First-principles data

the reaction NiCl2* → NiCl* + Cl* on Al/Ni-terminated NiAl(110) precovered with 22.4 Ni per nm², 0.94 nm² cell; harmonic transition-state theory on r2SCAN+rVV10//rev-vdW-DF2 (remark: the same calculation in rev-vdW-DF2 missed its lab check on clean surfaces' barriers; the surface itself rearranges; may include the slab's own magnetism; the layer rearranges into a higher form than its reference, and a lower one may exist; an adsorbed state may be short-lived; the layer rearranges into a lower form than its reference; the saddle has no imaginary mode on a rigid slab; the program warned about an electronic state; the saddle is mainly another motion than the bond's breaking); common logarithm of the rate constant of the back reaction in s⁻¹ per site, at 300 °C and unit coverages 11.5